DFT results

formula & symmetry & case & theory & remark & result \\
\hline
Li2MgTiO4 & I-4m2 & neutral O vacancy (6-fold site), 40-atom cell, from the pure elements & HSE06 & doubtful: it includes the strain energy of another functional's geometry & ΔEf 6.23 eV \\
Fe3SnGe & R-3m & (10-11) surface, 4.2 Å film & r2SCAN & doubtful & surface energy 1.19 J/m2 \\